Computed values

| crystal | case | method | remark | result |
|---|---|---|---|---|
| reaction Al(CH3CH(CH2)CH3)3* → Al(CH3CH(CH2)CH3)2* + CH3CH(CH2)CH3* on Al/Ni-terminated NiAl(110) precovered with 3.0 (Cp) per nm² | simulation cell of 1.64 nm² in the surface plane | rev-vdW-DF2 | this method missed its lab check on clean surfaces' barriers; the barrier may be too high, as the path starts above the reactants' lowest state; the saddle has no imaginary mode on a rigid slab | transition-state energy relative to the gas-phase reactant 0.75 eV |
| t-HfO2 (101) slab in vacuum (P42/nmc, 5 cation layers) | indexed with a = 3.6 Å, b = 3.6 Å, c = 5.2 Å, coverage of 1 H2O per 45 Å² on each surface | one-shot HSE06 on r2SCAN+rVV10 orbitals and geometries | not checked against measurements; sensitive to the arrangement of H; the k-mesh can miss a band edge | average bulk-based EA of the two surfaces 1.59 eV |
| α-gallium(III) nitride | - | DFT-HSE06 | - | Ga–N interatomic distance (3 closest N neighbours) 1.94 angstrom; radial force constant kr between Ga and each of its 3 nearest N neighbours 8.1 eV/Å²; separation between gallium and its 4th closest neighboring nitrogen atom 1.95 angstrom; k_stretch(Ga–N) for the 4th nearest N 7.6 eV/Å² |
| non-crystalline SiO2 carrying 4.1 OH per nm² of surface | O atom (in a molecule with no bond to the surface; bonded to C; one of 2 alike) of intact adsorbed CoCp(CO)2, 0.69 nm⁻² coverage | r2SCAN ΔSCF on r2SCAN+rVV10 geometries | not checked against measurements; one small patch, and a learned potential made the glass; the surface is metastable, as it has a lower form | core-level O 1s binding-energy shift (relative to O bonded to C in gaseous CoCp(CO)2) -0.27 eV; initial-state part of the O 1s shift (relative to O bonded to C in gaseous CoCp(CO)2) 0.37 eV; final-state (screening) part of the O 1s shift (relative to O bonded to C in gaseous CoCp(CO)2) -0.64 eV |
| the gas-phase reaction Al(CH3CH(CH3)O)Cl2 → Al(CH3CH(CH2)O)Cl + HCl | - | optB88-vdW//PBE0-D3(BJ) | not checked against measurements | 298 K enthalpy of reaction 235.4 kJ/mol |
| indium-doped SiGe (F-43m) with a dopant concentration of 2.2×10²⁰ atoms/cm³ (0.926% of the silicon replaced) | long-range-ordered alloy, regularly spaced neutral dopants, constrained to the pristine r2SCAN cell, no SO coupling | LAK on r2SCAN geometries | not checked against measurements | Fermi level position below the valence band maximum of the undoped host at the same hole concentration with a jellium background 0.134 eV |
| BHI2 adsorbed on the Mo (321) facet | - | r2SCAN+rVV10//rev-vdW-DF2 | the same calculation in rev-vdW-DF2 missed its lab check on binding energies; some starts fell apart, so it may be short-lived | ΔG of adsorption at 200 °C and a pressure of 10 Pa, harmonic adsorbate model -0.28 eV; ΔG of adsorption at 300 °C and a pressure of 10 Pa, harmonic adsorbate model -0.02 eV; ΔG of adsorption at 400 °C and a pressure of 10 Pa, harmonic adsorbate model 0.23 eV |
| V_O with added N near the a-Al2O3/a-InGaZnO4 interface | depth in a-Al2O3 = 5.1 Å, relative to interface 2 | DFT-HSE06 | one site in one model; a metastable level; includes a wider rearrangement of the stack; this method missed its lab check | E(+3/+2) − EV, with EV of amorphous InGaZnO4 1.77 eV |
| Zn + Re system (two neutral atoms in free space) | lowest-energy state found, zero impact parameter, as a function of c.m. collision energy | scalar-relativistic r2SCAN | not checked against measurements | apsis of the collision at 300 eV 0.874 angstrom; apsis of the collision at 1000 eV 0.657 angstrom; apsis of the collision at 3000 eV 0.4826 angstrom |
| amorphous InGaZnO4 of low density (4.75 g/cm³) | O atom (bonded to 3 Ga; 3.96 Å from the defect) at interstitial H (charge -1; as H on metal; nearest metals Ga at 1.5 Å, Ga at 3.2 Å and In at 4.0 Å) | DFT-r2SCAN | such values missed their lab check; a learned potential made the glass; usually not the lowest form at this charge | NQCC C_Q for ¹⁷O 5.14 MHz; EFG asymmetry parameter η 0.75 |
| non-crystalline Al2O3 with 7.2 surface OH groups per square nanometer | reaction [C2H5S]* + Mo(CO)6 → [C2H5S]Mo(CO)5* + CO at a full inhibitor layer of ethanethiol (bound by EtSH + OH* → C2H5S* + H2O; 4.5 per nm²), less one molecule per cell,, A = 1.11 nm², P = 10 Pa | transition-state theory on ωB97M-V//r2SCAN+rVV10 | not checked against measurements; one patch of a glass that a learned potential made; the slab has a lower form; with estimated vibrations | log10(net TOF / s⁻¹) at 150 °C, without competing reactions -7.0; log10(net TOF / s⁻¹) at 250 °C, without competing reactions -5.7; log10(net TOF / s⁻¹) at 350 °C, without competing reactions -4.7 |
| isolated slab with 12 metal-atom layers built from bulk P21/c Hf0.5Zr0.5O2 in the (-101) orientation | alternating Hf and Zr planes, bare surfaces | r2SCAN+rVV10 | not checked against measurements | cation interlayer distance d_1,2, counted from the surface and averaged over the two sides of the slab 1.789 angstrom; cation interlayer distance d_2,3, counted from the surface and averaged over the two sides of the slab 1.938 angstrom; cation interlayer distance d_3,4, counted from the surface and averaged over the two sides of the slab 1.998 angstrom; cation interlayer distance d_4,5, counted from the surface and averaged over the two sides of the slab 1.954 angstrom; cation interlayer distance d_5,6, counted from the surface and averaged over the two sides of the slab 1.974 angstrom; cation interlayer distance d_6,7, counted from the surface and averaged over the two sides of the slab 1.973 angstrom |